First-principles data

When tetragonal Al₁₂C₅S₈ in I4̄ is calculated with DD-RSH-CAM, the calculated E_gap is 3.19 eV.
We ran r2SCAN+rVV10 on zinc-blende CdTe in F-43m and found that its shear modulus μ is 14 GPa and its modulus of elasticity in tension is 37 GPa. In experiments on it, the shear modulus is 14.2 GPa and the Young's modulus is 36.5 GPa (polycrystal, 298 K, hot-pressed).
We ran r²SCAN on a (001)-oriented triclinic BiW₂Se₂S₂BrCl₂ surface in P1 and found that its surface energy is 0.02 J/m².
When orthorhombic Ta₅Zn in Cmmm is calculated with r²SCAN, the ΔHf is -0.02 eV/atom.
We ran r²SCAN on cubic Zr₄Co₂C in Fd3̄m and found that its maximum local moment m_max is 1.45 μ_B, its Js is 0.00 T, its Fermi-level spin polarization magnitude is 0.00 % and its energy advantage of parallel spin alignment over the best alternative arrangement is -64 meV per magnetic atom.
We ran r2SCAN+rVV10 on CsRbMo3Tc3Sb3Se3 in P21/m and found that its ΔHf is -0.50 eV/atom.
When orthorhombic Ba₂Ti₃NbAs₄O₂ in Cmmm is calculated with r²SCAN, the ΔHf is -1.71 eV/atom.
We ran harmonic phonons (r2SCAN+U, with PBEsol+U's Born charges) on Mg3MnO4 in Pm-3m and found that its r2SCAN+U frequency of the lowest zone-center optical mode (imaginary reported as negative) is 213 cm⁻¹, its highest Γ-point phonon frequency without LO-TO splitting (r2SCAN+U) is 519 cm⁻¹, its wavenumber of the softest cell-doubling mode from r²SCAN+U (negative when imaginary) is 157 cm⁻¹, its imaginary soft-mode frequency from r2SCAN with a Hubbard U correction (most negative value, 0 if none) is 0 cm⁻¹, its highest r2SCAN+U phonon frequency is 648 cm⁻¹ and its centroid of the r2SCAN+U phonon DOS is 355 cm⁻¹.
When tetragonal Pr₆Pt₄Sn₃ in I4/mcm is calculated with r²SCAN, the ΔHf is -1.03 eV/atom.
When a (100)-oriented A15 Nb₃Sb surface is calculated with r²SCAN, the r²SCAN adsorption energy E_ads of molecularly adsorbed H₂O is -0.82 eV.
When the (112) surface of Ta4Ni2Rh3Ir7 in P-4m2 (no spin) is calculated with r²SCAN, the surface energy is 3.01 J/m².
When TlNiTi2S6 in P-31m is calculated with r²SCAN, the calculated E_gap is 0.00 eV.
We ran r2SCAN+rVV10 on orthorhombic NdAsS in Pnma and found that its volume per atom is 22.6 Å³ per atom.
When monoclinic lithium dichromate (Li₂Cr₂O₇) in C2/c is calculated with DD-r2SCANH, the calculated E_gap is 5.28 eV.
We ran r²SCAN on orthorhombic CsSc₄Se₆ in Pmm2 and found that its ΔHf is -1.92 eV/atom.
When trigonal Li₁₀Ca₂Te₃Se₄ in P3̄m1 is calculated with r2SCAN+rVV10, the volume per atom is 21.5 Å³ per atom.
When monoclinic RbAlSe₂ in C2/c is calculated with r2SCAN+rVV10, the average surface energy of the equilibrium crystal shape is 0.26 J/m², the proportion of the equilibrium particle surface occupied by the dominant facet type is 43 %, the flatness of the minimum-surface-energy crystal shape is 1.09, the elongation of the equilibrium morphology is 3.04, the sphericity of the equilibrium crystal shape is 0.79 and the formation energy of a 5 nm nanoparticle is -1.261 eV/atom.
We ran r²SCAN on rhombohedral Sr₂Ir₅Ga₂ in R3̄m and found that its compression modulus is 165 GPa.
We ran r2SCAN+rVV10 on orthorhombic Cs₄NaBiNbO₃ in Cmc2₁ and found that its maximum local moment m_max is 0.02 μ_B, its Js is 0.00 T and its Fermi-level spin polarization magnitude is 0.00 %.
We ran r²SCAN on the (100) surface of cubic hafnium dinitride (HfN₂) in Pa3̄ and found that its IP is 2.80 eV.
When PtAl7F24 in P-1 is calculated with r2SCAN0, the calculated density is 4.04 g/cc and the energy above the convex hull of competing phases is 29 meV per atom.
We ran r²SCAN on a (013)-oriented orthorhombic ZrZnGe surface in Pnma and found that its surface energy is 1.32 J/m².
We ran r²SCAN on trigonal SrZr₂CN₂ in P3̄m1 and found that its volume per atom is 14.1 Å³ per atom.
We ran r2SCAN+rVV10 on the (0001) surface of trigonal nickel pyroarsenate (Ni₂As₂O₇) in P3̄ and found that its ionisation potential from a semi-local functional is 9.34 eV and its electron affinity (semilocal DFT) is 7.96 eV.
We ran r2SCAN+rVV10 on Ti3Cu2ZnGa6 in Cmmm and found that its net spin moment is 0.00 μB per atom.
We ran r2SCAN+U on a neutral oxygen vacancy in βII-lithium orthovanadate and found that its total magnetic moment difference (cell with one vacancy minus perfect cell) is 0.00 μ_B.
We ran r²SCAN on a (011)-oriented orthorhombic La₃AlC surface in Imma and found that its surface energy is 0.83 J/m².
When a (110)-oriented orthorhombic YbCoGe₂ surface in Cmcm is calculated with r²SCAN, the r²SCAN adsorption energy E_ads of molecularly adsorbed CH₄ is -0.28 eV.
We ran r2SCAN+U on triclinic NiTi₇V₇O₂₄(PO₄) in P1 and found that its ΔHf is -2.76 eV/atom.
We ran r2SCAN+U on orthorhombic ferric arsenate (FeAsO₄) in Cmcm and found that its shear modulus μ is 58 GPa and its modulus of elasticity in tension is 146 GPa.
When rhombohedral YAuO₂ in R3̄m is calculated with evGW0 from r2SCAN, the evGW0 direct band gap is 4.40 eV.
We ran r2SCAN+U on triclinic Li₁₅CuNi₄(PO₄)₈ in P1 and found that its compression modulus is 61 GPa.